Computed values

crystal, space group, case, theory, remark, Seebeck coefficient S at T = 600 K and doping concentration 1e+18 cm⁻³ [μV K⁻¹], Seebeck coefficient S at T = 600 K and doping concentration 1e+19 cm⁻³ [μV K⁻¹], Seebeck coefficient S at T = 600 K and doping concentration 1e+20 cm⁻³ [μV K⁻¹], Seebeck coefficient S at T = 600 K and doping concentration 1e+21 cm⁻³ [μV K⁻¹]
orthorhombic Ca₂ZnBi₂, #36, holes, r2SCAN with spin–orbit coupling, "The undoped crystal's own electrons and holes change the coefficient by 10 μV/K or more up to 10¹⁹ per cm³ at 300 K, up to 10²⁰ at 600 K and up to 10²⁰ at 900 K, and the second set's often at heavier doping and lower temperature too. Those values, of which some even have their sign reversed, hang on the overlap, and on giving electrons and holes the same relaxation time. r2SCAN can close a real gap. HSE06 gives these bands no gap", -19, -11, 55, 31